We ran rev-vdW-DF2 on the Al-terminated NiAl(100) surface with one Al atom at 5.7 Å depth replaced by Sb and found that its Sb height above the topmost atoms of the clean surface is -5.67 Å, its distance of Sb from the ideal lattice position is 0.06 Å, its Sb–Ni nearest-neighbour distance is 2.55 Å, its Sb–Al nearest-neighbour distance is 2.93 Å, its Bader charge on Sb is -0.06 e and its largest shift in a host atom's position is 0.14 Å.